Calculated properties

rhombohedral Li$_{2}$LaNpO$_{6}$ (space group R$\bar{3}$, rhombohedral); r2SCAN; nearest-neighbour bond length d(Li–O) 1.97 Å; nearest-neighbour bond length d(Np–O) 2.01 Å; nearest-neighbour bond length d(La–O) 2.43 Å
cubic RbZn$_{13}$ (space group Fm$\bar{3}$c, cubic); r2SCAN; first-neighbor distance r(Zn–Zn) 2.58 Å; nearest-neighbour bond length d(Rb–Zn) 3.56 Å
Mn2AuI8 (space group C2/m); r2SCAN+U+rVV10; nearest-neighbour bond length d(Au–I) 2.66 Å; nearest-neighbour bond length d(Mn–I) 2.74 Å
monoclinic Pd$_{2}$VSe$_{6}$ (space group C2/m, monoclinic); r2SCAN+rVV10; nearest-neighbour bond length d(Pd–Se) 2.50 Å; nearest-neighbour bond length d(V–Se) 2.53 Å
BaCuAs (space group P-6m2); r2SCAN+rVV10; nearest-neighbour bond length d(Cu–As) 2.48 Å; nearest-neighbour bond length d(Ba–Cu) 3.39 Å
orthorhombic Lu$_{2}$Co$_{3}$Ga$_{9}$ (space group Cmcm, orthorhombic); r2SCAN; nearest-neighbour bond length d(Co–Ga) 2.45 Å; nearest-neighbour bond length d(Lu–Ga) 2.91 Å
monoclinic Na$_{2}$ZrSnSe$_{4}$ (space group P2/m, monoclinic); r2SCAN+rVV10; nearest-neighbour bond length d(Zr–Se) 2.69 Å; nearest-neighbour bond length d(Sn–Se) 2.90 Å; nearest-neighbour bond length d(Na–Se) 2.92 Å
cubic Ru$_{2}$WGa (space group Fm$\bar{3}$m, cubic); r2SCAN; nearest-neighbour bond length d(Ru–Ga) 2.64 Å; nearest-neighbour bond length d(Ru–W) 2.64 Å
CsBS3O11 (space group P21/c); r2SCAN; nearest-neighbour bond length d(S–O) 1.42 Å; nearest-neighbour bond length d(B–O) 1.45 Å; nearest-neighbour bond length d(Cs–O) 3.10 Å
monoclinic CuV$_{2}$O$_{6}$ (copper metavanadate) (space group C2/c, monoclinic); r2SCAN+U; nearest-neighbour bond length d(V–O) 1.65 Å; nearest-neighbour bond length d(Cu–O) 1.94 Å
tetragonal Cs$_{2}$TlI$_{5}$ (space group I4mm, tetragonal); r2SCAN+rVV10; nearest-neighbour bond length d(Tl–I) 2.83 Å; nearest-neighbour bond length d(Cs–I) 4.03 Å
triclinic FeIn$_{2}$Te$_{3}$Se (space group P1, triclinic); r2SCAN+rVV10; nearest-neighbour bond length d(Fe–Se) 2.45 Å; nearest-neighbour bond length d(Fe–Te) 2.63 Å; nearest-neighbour bond length d(In–Se) 2.63 Å
orthorhombic CrMnP (space group Pnma, orthorhombic); r2SCAN; nearest-neighbour bond length d(Mn–P) 2.23 Å; nearest-neighbour bond length d(Cr–P) 2.49 Å
rhombohedral Ca$_{2}$Ag$_{6}$Al$_{3}$ (space group R$\bar{3}$c, rhombohedral); r2SCAN; nearest-neighbour bond length d(Ag–Al) 2.61 Å; nearest-neighbour bond length d(Ca–Ag) 3.23 Å
hexagonal YScCTe (space group P6$_{3}$mc, hexagonal); r2SCAN; nearest-neighbour bond length d(Sc–C) 2.46 Å; nearest-neighbour bond length d(Y–C) 2.52 Å; nearest-neighbour bond length d(Sc–Te) 2.95 Å
orthorhombic Ti$_{6}$NiRh$_{5}$ (space group Immm, orthorhombic); r2SCAN; nearest-neighbour bond length d(Ti–Rh) 2.62 Å; nearest-neighbour bond length d(Ti–Ni) 2.65 Å